PBEsol run on BeHg3S2Te2 (R3m) finished: bulk modulus B0 = 53 GPa